Calculated properties

Crystal, Symmetry, Case, Theory, Result
MgSnO2, "Pmm2, #25", "Sb_Sn (site 1 of 2), 1 in 6", HSE06, calculated maximum gap around the Fermi energy 1.387 eV; calculated ε(lowest unoccupied) − ε(highest occupied) 0.000 eV
Ba2ZnNAs, "P21/m, #11", "In_Zn, 1 in 8", HSE06, calculated maximum gap around the Fermi energy 1.040 eV; calculated ε(lowest unoccupied) − ε(highest occupied) 0.000 eV
SrIrIn2Ga2(001) surface, "Pmma, #51", 14.5 Å film, HSE06, density of electronic states g(E) within roughly 0.2 eV on either side of the Fermi level 0.404 states/eV per atom
ReCr2O6(101) surface, "P42/mnm, #136", 8.0 Å film, r2SCAN, ionisation energy 4.62 eV
YWN3(010) surface, "Pmc21, #26", 11.8 Å film, HSE06, calculated Eg^dir 2.611 eV
Pb5SSe2Te2(001) surface, "Immm, #71", 11.0 Å film, GW (G₀W₀@r²SCAN), calculated E_gap 0.64 eV
TiNi4Al5(110) surface, "P4/mmm, #123", 8.0 Å film, r2SCAN, electron work function 4.62 eV
ZrTaCoSi2, "I-4m2, #119", "Zn_Co, 1 in 5", PBEsol, length of lattice vector a 3.764 Å; c-axis lattice parameter 11.06 Å; mean distance between the dopant and its 8 nearest neighbours 2.601 Å; ΔV_atom/V_atom 0.908 %